Relaxed structures from a DFT study of an O vacancy near the interface of amorphous Al2O3 on monolayer WSe2

They can include metastable forms and reference structures, such as a clean host or a free molecule. Learned potentials proposed many of the starting structures, and made any amorphous part.

A periodic cell (Al64H8O99Se32W16), relaxed in r2SCAN+rVV10:
219
Lattice="13.1978 0 0 0 11.4296 0 0 0 19.3007" pbc="T T T"
Se 3.892 6.545 1.544
Se 5.545 9.43 1.541
Se 0.606 0.842 1.608
Se 3.893 0.856 1.566
Se 7.207 0.865 1.575
Se 10.502 0.868 1.611
Se 2.235 3.703 1.578
Se 5.547 3.701 1.577
Se 8.843 3.723 1.611
Se 12.126 3.745 1.649
Se 0.576 6.564 1.583
Se 7.204 6.557 1.561
Se 10.491 6.595 1.621
Se 2.236 9.422 1.557
Se 8.853 9.437 1.569
Se 12.137 9.439 1.584
W 3.891 2.757 3.244
W 2.246 5.612 3.233
W 5.543 5.615 3.23
W 0.591 8.47 3.238
W 3.9 8.454 3.2
W 7.188 8.472 3.214
W 2.26 11.324 3.24
W 5.546 11.332 3.227
W 0.603 2.76 3.27
W 7.194 2.76 3.259
W 10.484 2.769 3.285
W 8.838 5.627 3.266
W 12.139 5.639 3.286
W 10.492 8.494 3.262
W 8.84 11.332 3.253
W 12.155 11.332 3.268
Se 0.623 0.849 4.916
Se 3.905 0.849 4.908
Se 7.183 0.849 4.915
Se 10.492 0.85 4.933
Se 2.254 3.72 4.924
Se 5.536 3.717 4.913
Se 8.827 3.72 4.943
Se 12.149 3.722 4.95
Se 0.608 6.568 4.915
Se 3.895 6.563 4.887
Se 7.176 6.585 4.903
Se 10.484 6.596 4.937
Se 2.269 9.397 4.875
Se 5.528 9.415 4.873
Se 8.813 9.417 4.895
Se 12.154 9.429 4.924
H 1.884 10.907 7.153
H 1.357 8.288 7.303
H 9.576 6.189 7.354
O 12.428 0.573 7.687
H 7.475 8.453 7.716
O 9.758 10.294 7.741
O 7.013 9.306 7.797
O 1.439 2.243 7.906
O 9.455 5.42 7.917
O 1.57 10.383 7.899
Al 10.688 0.449 8.029
O 1.293 7.577 7.958
O 12.001 5.944 8.136
O 6.865 6.12 8.113
O 4.234 7.492 8.085
O 9.137 1.137 8.242
O 6.639 0.384 8.297
O 11.642 3.17 8.348
O 7.108 3.381 8.31
O 12.202 8.98 8.291
O 4.328 1.904 8.376
Al 8.081 10.863 8.374
Al 13.014 2.17 8.458
O 4.408 4.713 8.495
Al 5.358 8.906 8.485
Al 12.796 7.324 8.647
Al 13.07 10.552 8.627
Al 5.408 3.277 8.677
O 4.255 10.248 8.704
Al 10.928 4.716 8.797
Al 7.95 4.971 8.796
Al 5.368 6.297 8.885
Al 5.088 0.383 8.992
Al 2.655 1.977 9.048
Al 2.72 7.272 8.96
Al 10.653 9.482 9.002
Al 8.314 2.356 9.117
O 9.343 3.733 9.548
Al 2.507 10.2 9.52
O 11.408 11.042 9.638
O 2.245 5.801 9.798
O 5.934 7.968 9.822
O 2.729 0.467 10.012
O 9.998 8.26 9.967
Al 3.599 4.599 10.133
O 0.751 10.075 10.102
O 8.422 10.439 10.115
O 13.19 1.76 10.239
O 2.826 8.501 10.249
O 2.525 3.164 10.402
O 12.974 7.177 10.417
O 5.333 3.378 10.501
O 7.759 1.727 10.631
O 7.619 5.067 10.639
O 4.868 5.892 10.633
O 5.134 0.652 10.718
O 10.723 5.508 10.668
Al 0.913 5.945 11.034
Al 8.654 8.93 11.149
Al 11.976 0.754 11.166
Al 9.268 4.498 11.238
O 0.102 4.394 11.296
Al 11.023 7.32 11.281
Al 8.561 0.27 11.442
Al 6.168 1.833 11.531
Al 1.017 2.759 11.488
Al 5.742 7.69 11.508
Al 6.037 4.76 11.557
Al 3.563 0.605 11.656
O 10.245 0.899 11.673
Al 0.006 9.815 11.682
O 9.303 7.484 12.037
Al 2.763 8.089 12.018
O 6.974 8.863 12.013
O 11.612 9.051 11.965
O 10.439 3.469 12.152
Al 11.74 4.706 12.169
O 2.068 6.364 12.36
O 3.583 10.406 12.356
O 1.864 1.149 12.483
O 9.031 10.085 12.54
O 7.068 0.436 12.553
O 6.623 3.312 12.628
O 6.476 6.361 12.613
O 1.266 8.887 12.59
O 12.494 1.799 12.675
O 11.798 6.466 12.709
O 4.389 7.772 12.661
O 4.334 1.925 12.785
O 4.52 4.791 13.019
O 1.843 3.553 13.05
O 8.765 5.121 13.102
Al 8.168 6.784 13.105
Al 10.593 1.928 13.215
Al 10.654 9.886 13.273
Al 0.339 0.537 13.457
Al 7.341 9.64 13.612
Al 2.669 5.157 13.677
O 8.742 2.203 13.774
O 12.216 4.246 13.824
Al 5.069 6.459 13.818
Al 2.783 1.988 13.88
Al 5.221 3.223 13.9
Al 7.972 3.782 13.877
Al 3.941 10.342 14.038
O 10.854 0.009 14.084
Al 7.523 0.998 14.142
Al 11.832 7.058 14.345
Al 1.183 9.011 14.329
Al 0.519 3.601 14.359
O 7.917 8.019 14.358
O 10.907 8.612 14.518
O 5.585 9.937 14.578
O 0.488 10.588 14.72
O 3.343 0.45 14.821
O 0.983 1.908 14.826
O 6.566 4.325 14.844
O 3.586 6.227 14.807
O 7.935 10.861 14.795
O 6.157 1.816 14.919
O 3.691 3.219 14.947
O 2.885 9.102 14.854
O 10.992 2.295 14.984
O 1.407 5.002 14.993
O 0.22 7.686 14.998
Al 11.226 4.04 15.325
O 11.121 5.92 15.507
O 5.864 6.957 15.465
Al 10.668 0.644 15.756
O 9.418 4.163 15.911
Al 7.588 7.626 16.102
O 12.838 3.637 16.223
Al 4.403 6.444 16.34
Al 10.574 8.922 16.258
O 8.966 1.194 16.392
Al 5.78 10.149 16.359
Al 8.245 10.909 16.549
Al 3.244 0.524 16.593
O 12.275 0.559 16.566
Al 0.329 1.896 16.643
Al 6.633 4.695 16.554
O 9.417 7.685 16.629
O 9.939 10.477 16.589
Al 0.223 10.616 16.568
Al 6.097 1.765 16.692
Al 3.646 3.489 16.704
Al 0.911 4.863 16.684
Al 9.667 5.907 16.693
Al 3.054 8.98 16.66
Al 0.221 7.846 16.82
O 7.19 9.216 16.808
O 7.783 5.961 16.883
O 4.097 10.398 16.948
Al 8.98 2.81 17.009
O 4.859 4.807 16.983
O 12.18 9.098 16.967
O 1.373 9.217 17.024
O 6.602 0.15 17.068
O 1.545 0.535 17.055
O 4.347 1.878 17.142
O 7.165 3.102 17.251
O 2.041 3.655 17.301
O 3.735 7.605 17.36
O 0.409 6.294 17.488
O 10.259 2.826 18.204
O 10.504 5.422 18.166
H 11.402 5.768 18.25
H 11.851 2.371 18.349
O 12.854 2.215 18.389
H 10.443 3.785 18.392
H 0.036 2.938 18.908

A periodic cell (Al64H8O99Se32W16, charge +1, net moment 1 μB), relaxed in r2SCAN+rVV10:
219
Lattice="13.1978 0 0 0 11.4296 0 0 0 19.3007" pbc="T T T"
Se 3.953 6.538 1.545
Se 5.604 9.424 1.539
Se 0.666 0.838 1.615
Se 3.952 0.85 1.568
Se 7.267 0.86 1.577
Se 10.561 0.863 1.62
Se 2.296 3.698 1.581
Se 5.609 3.694 1.58
Se 8.904 3.716 1.618
Se 7.267 6.548 1.561
Se 0.639 6.56 1.591
Se 10.554 6.586 1.623
Se 2.294 9.418 1.558
Se 8.914 9.431 1.569
Se 12.199 9.436 1.589
Se 12.185 3.742 1.658
W 3.951 2.752 3.246
W 2.31 5.605 3.237
W 5.605 5.609 3.231
W 3.957 8.448 3.199
W 0.653 8.469 3.242
W 7.247 8.464 3.211
W 2.322 11.317 3.245
W 5.606 11.325 3.226
W 0.666 2.757 3.276
W 7.254 2.754 3.264
W 10.543 2.764 3.294
W 8.899 5.62 3.27
W 12.2 5.634 3.293
W 10.553 8.487 3.263
W 8.897 11.324 3.256
W 12.214 11.326 3.276
Se 0.685 0.845 4.918
Se 3.968 0.844 4.91
Se 7.24 0.84 4.917
Se 10.544 0.841 4.94
Se 2.318 3.714 4.928
Se 5.596 3.712 4.916
Se 8.884 3.716 4.95
Se 0.674 6.565 4.917
Se 3.96 6.56 4.888
Se 7.236 6.58 4.904
Se 10.542 6.591 4.941
Se 2.333 9.391 4.883
Se 5.586 9.408 4.867
Se 8.87 9.406 4.893
Se 12.214 9.422 4.929
Se 12.211 3.716 4.955
H 1.459 7.998 7.098
H 1.746 11.086 7.107
H 9.573 6.232 7.386
O 12.391 0.616 7.668
H 7.463 8.535 7.663
O 9.728 10.301 7.735
O 6.991 9.38 7.769
Al 10.649 0.459 7.947
O 1.423 2.274 7.909
O 9.48 5.458 7.946
O 1.5 10.521 7.851
O 1.347 7.652 7.995
O 6.902 6.161 8.136
O 4.248 7.54 8.104
O 9.116 1.157 8.22
O 6.638 0.471 8.307
O 11.639 3.223 8.332
O 7.096 3.421 8.319
O 12.065 5.984 8.342
O 4.313 1.963 8.387
Al 12.991 2.206 8.438
O 12.163 8.998 8.355
Al 8.053 10.906 8.351
O 4.419 4.771 8.525
Al 5.351 8.968 8.478
O 4.241 10.326 8.624
Al 13.017 10.601 8.608
Al 5.4 3.328 8.686
Al 12.869 7.396 8.673
Al 10.926 4.739 8.831
Al 7.965 4.99 8.815
Al 5.394 6.34 8.877
Al 5.078 0.441 8.977
Al 2.644 2.041 9.05
Al 2.762 7.35 9.024
Al 10.588 9.505 9.032
Al 8.279 2.359 9.106
Al 2.476 10.306 9.388
O 9.335 3.727 9.548
O 11.374 11.071 9.616
O 5.957 8.045 9.818
O 2.325 5.876 9.861
O 2.706 0.516 10.016
O 9.89 8.271 9.971
O 0.721 10.132 10.081
O 8.366 10.465 10.096
O 13.161 1.788 10.232
Al 3.644 4.642 10.189
O 2.876 8.683 10.22
O 2.509 3.216 10.411
O 5.296 3.414 10.523
O 0.069 7.411 10.464
O 7.732 1.751 10.637
O 4.947 5.95 10.649
O 5.107 0.652 10.72
O 7.619 5.053 10.666
O 10.662 5.524 10.685
Al 11.924 0.749 11.097
Al 1.02 5.966 11.111
Al 8.513 8.955 11.131
O 0.077 4.45 11.249
Al 9.24 4.44 11.256
Al 10.746 7.287 11.324
Al 0.049 9.071 11.318
Al 8.521 0.279 11.434
Al 0.986 2.824 11.448
Al 5.743 7.627 11.485
O 10.211 0.889 11.646
Al 6.148 1.833 11.553
Al 6.052 4.753 11.595
Al 3.539 0.62 11.654
O 11.571 9.003 11.889
O 9.129 7.48 12.025
Al 3.014 8.676 12.01
O 6.887 8.888 12.034
O 10.46 3.446 12.142
Al 11.731 4.719 12.155
O 3.608 10.369 12.399
O 1.877 1.039 12.535
O 2.002 6.231 12.49
O 1.317 8.878 12.544
O 9.004 10.071 12.51
O 7.037 0.438 12.552
O 4.389 7.788 12.639
O 12.479 1.674 12.658
O 6.619 3.302 12.655
O 6.454 6.343 12.657
O 11.72 6.491 12.667
O 4.321 1.9 12.791
O 4.509 4.779 13.027
O 1.797 3.474 13.057
O 8.769 5.098 13.131
Al 10.572 1.878 13.202
Al 8.116 6.736 13.173
Al 10.643 9.885 13.22
Al 0.386 0.576 13.558
Al 7.31 9.617 13.633
Al 2.643 5.135 13.711
O 8.734 2.176 13.757
O 12.224 4.248 13.802
Al 5.014 6.471 13.821
Al 2.782 1.986 13.881
Al 5.226 3.232 13.921
Al 8.007 3.77 13.966
Al 7.507 0.985 14.143
Al 3.945 10.383 14.134
O 10.814 11.422 14.058
Al 11.794 7.037 14.325
Al 1.164 8.964 14.286
Al 0.503 3.58 14.383
O 7.889 8.009 14.38
O 10.88 8.6 14.467
O 5.57 9.933 14.625
O 0.463 10.548 14.674
O 0.952 1.879 14.846
O 3.566 6.216 14.833
O 2.865 9.108 14.83
O 7.916 10.845 14.79
O 3.327 0.466 14.856
O 6.142 1.802 14.931
O 6.554 4.309 14.874
O 10.985 2.275 14.952
O 3.676 3.212 14.95
O 1.42 4.93 15.048
O 0.19 7.65 14.957
Al 11.2 4.015 15.296
O 11.073 5.889 15.469
O 5.841 6.951 15.481
Al 10.644 0.625 15.736
O 9.352 4.124 15.846
Al 7.557 7.612 16.122
O 12.793 3.609 16.222
Al 10.544 8.909 16.217
O 8.942 1.181 16.37
Al 4.386 6.429 16.358
Al 5.762 10.126 16.414
O 12.257 0.533 16.532
Al 0.19 10.58 16.544
Al 8.227 10.895 16.546
Al 3.215 0.515 16.636
Al 6.599 4.678 16.585
O 9.399 7.665 16.603
O 9.921 10.463 16.568
Al 6.072 1.747 16.704
Al 0.308 1.875 16.681
Al 3.607 3.467 16.714
Al 0.874 4.81 16.717
Al 9.632 5.888 16.67
Al 3.025 8.958 16.652
Al 0.192 7.81 16.789
O 7.181 9.203 16.834
O 7.76 5.941 16.893
O 12.154 9.069 16.918
Al 8.943 2.79 17.002
O 4.821 4.787 17.003
O 1.341 9.18 16.984
O 4.064 10.381 16.951
O 6.586 0.136 17.084
O 1.51 0.492 17.061
O 4.323 1.864 17.157
O 7.14 3.083 17.269
O 1.983 3.558 17.31
O 3.72 7.601 17.368
O 0.372 6.264 17.474
O 10.473 5.386 18.129
O 10.238 2.812 18.171
H 11.365 5.74 18.229
H 11.782 2.33 18.34
O 12.787 2.163 18.396
H 10.423 3.77 18.366
H 13.156 2.854 18.965

A periodic cell (Al64H8O99Se32W16, charge +2), relaxed in r2SCAN+rVV10:
219
Lattice="13.1978 0 0 0 11.4296 0 0 0 19.3007" pbc="T T T"
Se 3.914 0.797 1.601
Se 7.224 0.808 1.606
Se 2.259 3.648 1.611
Se 5.571 3.644 1.61
Se 8.865 3.671 1.643
Se 0.606 6.515 1.619
Se 3.914 6.493 1.576
Se 7.225 6.502 1.588
Se 2.259 9.368 1.597
Se 5.563 9.374 1.576
Se 8.873 9.381 1.597
Se 12.167 9.384 1.618
Se 0.634 0.781 1.65
Se 10.524 0.813 1.674
Se 12.15 3.696 1.683
Se 10.517 6.542 1.654
W 3.919 8.397 3.238
W 7.209 8.413 3.243
W 0.625 2.707 3.306
W 3.914 2.699 3.276
W 7.22 2.704 3.293
W 10.506 2.743 3.324
W 2.272 5.558 3.267
W 5.566 5.561 3.259
W 8.858 5.574 3.296
W 12.17 5.589 3.319
W 0.617 8.416 3.278
W 10.517 8.443 3.292
W 2.287 11.267 3.284
W 5.566 11.277 3.261
W 8.838 11.263 3.288
W 12.196 11.261 3.31
Se 3.931 0.796 4.946
Se 10.508 0.795 4.935
Se 5.558 3.664 4.943
Se 3.921 6.506 4.922
Se 7.195 6.529 4.932
Se 2.295 9.343 4.923
Se 8.831 9.348 4.927
Se 5.549 9.357 4.904
Se 0.651 0.799 4.955
Se 7.194 0.795 4.951
Se 2.28 3.665 4.956
Se 8.842 3.68 4.981
Se 12.18 3.679 4.985
Se 0.639 6.513 4.954
Se 10.507 6.544 4.963
Se 12.178 9.36 4.967
H 1.448 8.324 7.204
H 1.615 11.23 7.21
Al 10.535 0.514 7.433
H 9.586 6.321 7.412
H 7.503 8.514 7.714
O 12.25 0.634 7.805
O 7.049 9.373 7.777
O 9.772 10.334 7.759
O 1.361 2.213 7.892
O 1.419 10.574 7.895
O 9.502 5.534 7.956
O 1.355 7.758 7.987
O 9.129 1.194 8.149
O 6.943 6.23 8.137
O 4.28 7.574 8.066
O 6.64 0.44 8.287
O 4.353 2.017 8.303
O 11.681 3.348 8.286
O 7.143 3.466 8.294
O 12.075 6.091 8.287
Al 5.377 9.007 8.445
O 12.173 9.1 8.428
Al 8.071 10.911 8.363
Al 12.939 2.241 8.475
O 4.476 4.82 8.483
Al 5.444 3.366 8.649
O 4.24 10.339 8.558
Al 12.87 7.495 8.655
Al 10.97 4.839 8.803
Al 7.99 5.037 8.801
Al 12.99 10.688 8.786
Al 5.061 0.466 8.92
Al 2.675 2.085 8.946
Al 5.425 6.394 8.86
Al 2.788 7.399 8.978
Al 8.331 2.401 9.081
Al 10.619 9.666 9.153
Al 2.492 10.334 9.37
O 9.368 3.775 9.542
O 2.349 5.921 9.801
O 5.949 8.102 9.814
O 2.785 0.56 9.885
O 11.534 10.991 9.958
Al 3.679 4.695 10.122
O 10.009 8.35 10.064
O 8.455 10.474 10.105
O 2.905 8.705 10.201
O 0.798 10.181 10.198
O 13.117 1.867 10.275
O 2.561 3.277 10.296
O 5.333 3.452 10.486
O 0.054 7.402 10.467
O 7.723 1.768 10.586
O 4.973 5.986 10.631
O 5.139 0.678 10.662
O 7.654 5.12 10.655
O 10.73 5.575 10.68
Al 11.815 0.915 11.077
Al 1.067 5.956 11.072
O 0.148 4.436 11.248
Al 9.28 4.521 11.225
Al 8.614 8.973 11.182
Al 0.134 9.009 11.322
Al 8.488 0.317 11.409
Al 1.172 2.769 11.429
Al 10.853 7.311 11.357
Al 6.128 1.873 11.528
Al 5.782 7.668 11.476
Al 3.569 0.683 11.567
Al 6.072 4.792 11.568
O 10.121 0.966 11.695
Al 3.053 8.722 11.99
O 6.972 8.89 12.039
O 10.501 3.498 12.089
Al 11.812 4.736 12.135
O 9.243 7.503 12.095
O 11.727 9.064 12.053
O 2.011 1.288 12.258
O 3.621 10.425 12.36
O 7.058 0.463 12.54
O 2.042 6.25 12.451
O 6.648 3.341 12.622
O 6.489 6.372 12.649
O 4.431 7.838 12.635
O 1.366 8.891 12.569
O 9.071 10.086 12.569
O 12.369 1.367 12.721
O 11.801 6.484 12.702
O 4.44 1.918 12.763
O 4.537 4.808 13.018
Al 10.496 2.021 13.132
O 1.825 3.547 13.074
O 8.797 5.107 13.131
Al 8.155 6.757 13.178
Al 10.658 9.769 13.324
Al 2.659 5.169 13.696
Al 7.347 9.621 13.654
Al 2.74 1.964 13.783
O 8.742 2.216 13.788
O 12.222 4.163 13.789
Al 5.036 6.49 13.803
Al 5.211 3.233 13.89
Al 7.948 3.79 13.893
Al 7.506 0.998 14.136
Al 3.956 10.417 14.094
O 11.033 11.224 14.247
Al 12.733 0.667 14.338
Al 1.169 9.014 14.3
Al 0.549 3.617 14.368
Al 11.844 7.013 14.373
O 7.919 8.016 14.405
O 10.862 8.512 14.566
O 5.595 9.968 14.602
O 3.302 0.489 14.805
O 3.576 6.253 14.81
O 2.876 9.154 14.836
O 0.418 10.534 14.77
O 7.972 10.872 14.799
O 6.157 1.809 14.93
O 0.882 1.915 14.865
O 11.059 2.162 14.883
O 3.653 3.198 14.905
O 6.548 4.306 14.862
O 0.221 7.677 15.002
O 1.419 4.973 15.073
Al 11.222 3.976 15.317
O 11.115 5.852 15.491
O 5.868 6.932 15.486
Al 10.578 0.579 15.841
O 9.446 4.072 15.912
Al 7.587 7.593 16.141
O 12.754 3.635 16.27
Al 4.39 6.434 16.34
Al 10.57 8.886 16.309
O 12.339 0.594 16.381
O 8.953 1.181 16.42
Al 5.766 10.125 16.397
Al 3.229 0.516 16.589
Al 6.582 4.679 16.569
Al 3.054 8.969 16.646
Al 0.254 10.577 16.62
Al 8.21 10.875 16.578
Al 6.07 1.751 16.699
Al 3.577 3.443 16.657
Al 0.835 4.827 16.726
Al 9.674 5.853 16.7
O 9.421 7.639 16.682
O 9.916 10.447 16.659
Al 0.475 2.004 16.771
Al 0.233 7.83 16.834
O 7.193 9.205 16.819
O 7.79 5.902 16.867
O 4.081 10.399 16.927
O 4.781 4.771 16.972
O 12.186 9.095 16.997
O 6.585 0.136 17.08
O 1.542 0.502 17.091
O 4.318 1.866 17.129
Al 8.934 2.794 17.065
O 1.387 9.187 17.053
O 1.899 3.426 17.222
O 7.132 3.089 17.273
O 3.766 7.619 17.358
O 0.421 6.282 17.518
O 10.241 2.762 18.226
O 10.484 5.34 18.172
H 11.757 2.281 18.327
H 11.344 5.738 18.345
O 12.763 2.095 18.406
H 10.45 3.72 18.409
H 13.088 2.679 19.108

A periodic cell (Al64H8O99Se32W16, charge +1, net moment 1 μB), relaxed in r2SCAN+rVV10:
219
Lattice="13.1978 0 0 0 11.4296 0 0 0 19.3007" pbc="T T T"
Se 0.628 0.793 1.643
Se 3.908 0.815 1.581
Se 7.217 0.818 1.586
Se 10.534 0.798 1.577
Se 2.246 3.665 1.597
Se 5.56 3.658 1.587
Se 8.859 3.681 1.623
Se 0.618 6.538 1.582
Se 3.908 6.507 1.566
Se 7.22 6.511 1.56
Se 2.251 9.383 1.586
Se 5.554 9.385 1.56
Se 8.86 9.407 1.59
Se 12.164 9.401 1.605
Se 12.119 3.714 1.687
Se 10.518 6.564 1.665
W 5.57 5.574 3.241
W 3.913 8.414 3.225
W 7.188 8.409 3.225
W 5.551 11.285 3.242
W 0.617 2.722 3.29
W 3.905 2.714 3.259
W 7.208 2.72 3.266
W 10.468 2.66 3.288
W 2.259 5.576 3.253
W 8.844 5.594 3.278
W 12.202 5.647 3.303
W 0.613 8.417 3.267
W 10.512 8.468 3.277
W 2.293 11.282 3.271
W 8.883 11.32 3.259
W 12.16 11.286 3.289
Se 0.639 0.813 4.934
Se 3.932 0.816 4.934
Se 7.191 0.809 4.924
Se 2.268 3.679 4.938
Se 5.555 3.674 4.925
Se 12.142 3.689 4.939
Se 3.918 6.518 4.903
Se 7.193 6.538 4.924
Se 10.5 6.563 4.94
Se 2.287 9.355 4.913
Se 5.544 9.371 4.888
Se 8.818 9.382 4.895
Se 10.509 0.791 4.968
Se 8.838 3.686 4.95
Se 0.651 6.534 4.965
Se 12.17 9.382 4.952
H 1.473 8.163 7.131
H 1.618 11.182 7.177
Al 10.542 0.492 7.425
H 9.587 6.276 7.366
H 7.517 8.54 7.656
O 12.252 0.622 7.838
O 7.051 9.386 7.774
O 9.775 10.314 7.781
O 1.361 2.219 7.909
O 1.427 10.573 7.905
O 9.506 5.519 7.954
O 1.367 7.74 7.999
O 6.945 6.211 8.14
O 4.285 7.564 8.073
O 9.148 1.172 8.181
O 6.658 0.453 8.315
O 4.356 2.007 8.313
O 11.686 3.34 8.316
O 7.144 3.451 8.3
O 12.078 6.085 8.306
Al 5.388 8.996 8.439
O 12.184 9.089 8.436
Al 8.083 10.91 8.371
Al 12.939 2.23 8.485
O 4.475 4.81 8.489
Al 5.446 3.358 8.644
O 4.255 10.332 8.566
Al 12.881 7.487 8.656
Al 10.971 4.832 8.804
Al 7.995 5.021 8.798
Al 13.002 10.677 8.792
Al 5.072 0.461 8.929
Al 5.43 6.381 8.859
Al 2.677 2.074 8.951
Al 2.798 7.387 8.988
Al 8.327 2.382 9.085
Al 10.634 9.651 9.16
Al 2.502 10.325 9.365
O 9.361 3.765 9.546
O 2.359 5.911 9.818
O 5.961 8.094 9.812
O 2.791 0.549 9.892
O 11.55 10.961 9.987
Al 3.687 4.681 10.131
O 10.012 8.346 10.077
O 8.442 10.467 10.12
O 2.915 8.698 10.205
O 0.812 10.169 10.203
O 13.12 1.857 10.29
O 2.567 3.264 10.307
O 5.334 3.447 10.49
O 0.065 7.398 10.471
O 7.726 1.769 10.604
O 4.978 5.981 10.633
O 5.142 0.672 10.672
O 7.655 5.114 10.658
O 10.725 5.566 10.687
Al 11.818 0.9 11.084
Al 1.068 5.949 11.077
Al 9.276 4.508 11.226
Al 8.61 8.967 11.186
O 0.147 4.431 11.251
Al 0.133 9.005 11.325
Al 8.485 0.311 11.417
Al 1.172 2.761 11.433
Al 10.847 7.301 11.364
Al 6.13 1.868 11.537
Al 5.779 7.659 11.472
Al 3.569 0.678 11.572
Al 6.077 4.786 11.57
O 10.122 0.954 11.699
Al 3.051 8.725 11.992
O 6.966 8.883 12.042
O 10.497 3.49 12.093
Al 11.809 4.728 12.135
O 9.236 7.495 12.098
O 11.731 9.051 12.072
O 2.011 1.279 12.264
O 3.622 10.423 12.368
O 2.03 6.243 12.463
O 7.058 0.452 12.552
O 6.648 3.337 12.63
O 4.426 7.832 12.63
O 1.366 8.889 12.574
O 9.069 10.075 12.577
O 12.363 1.353 12.731
O 6.483 6.365 12.651
O 11.794 6.476 12.708
O 4.439 1.914 12.768
O 4.53 4.803 13.018
Al 10.495 2.011 13.134
O 1.818 3.537 13.077
O 8.791 5.101 13.138
Al 8.148 6.749 13.181
Al 10.654 9.761 13.335
Al 2.65 5.16 13.702
Al 7.343 9.619 13.653
Al 2.733 1.959 13.788
O 8.741 2.207 13.784
O 12.218 4.152 13.787
Al 5.024 6.488 13.799
Al 5.21 3.229 13.892
Al 7.953 3.784 13.912
Al 7.51 0.989 14.149
Al 3.951 10.415 14.103
Al 1.163 9.009 14.306
O 11.025 11.216 14.259
Al 12.725 0.662 14.352
Al 0.542 3.608 14.377
Al 11.835 7.008 14.379
O 7.918 8.013 14.403
O 10.851 8.504 14.578
O 5.589 9.965 14.608
O 3.298 0.487 14.811
O 3.566 6.249 14.81
O 2.871 9.152 14.841
O 0.411 10.528 14.776
O 7.968 10.859 14.805
O 6.158 1.801 14.936
O 0.879 1.907 14.869
O 11.056 2.153 14.887
O 3.651 3.194 14.906
O 6.537 4.297 14.864
O 0.21 7.675 15.005
O 1.416 4.961 15.073
Al 11.218 3.967 15.316
O 11.097 5.841 15.483
O 5.85 6.946 15.465
Al 10.571 0.574 15.853
O 9.425 4.058 15.882
Al 7.57 7.593 16.131
O 12.754 3.634 16.263
Al 4.386 6.439 16.335
Al 10.563 8.878 16.325
O 12.334 0.59 16.386
O 8.933 1.176 16.402
Al 5.757 10.117 16.404
Al 3.224 0.518 16.596
Al 6.568 4.666 16.571
Al 0.249 10.575 16.628
Al 8.203 10.866 16.585
Al 6.068 1.743 16.706
Al 3.573 3.441 16.658
Al 0.836 4.823 16.731
Al 9.642 5.842 16.673
O 9.411 7.631 16.693
Al 3.05 8.972 16.654
O 9.909 10.443 16.671
Al 0.478 2.006 16.785
O 7.762 5.904 16.826
Al 0.236 7.826 16.843
O 7.185 9.199 16.82
O 4.074 10.404 16.93
O 4.772 4.774 16.968
O 12.183 9.088 17.002
O 6.579 0.127 17.085
O 1.538 0.499 17.093
O 4.317 1.866 17.129
Al 8.928 2.788 17.059
O 1.383 9.19 17.053
O 1.895 3.411 17.215
O 7.128 3.084 17.274
O 3.795 7.637 17.356
O 0.524 6.297 17.51
O 10.378 5.256 18.134
O 10.267 2.713 18.175
H 11.757 2.261 18.315
O 12.768 2.101 18.406
H 10.447 3.669 18.399
H 10.558 5.866 18.858
H 13.062 2.684 19.125
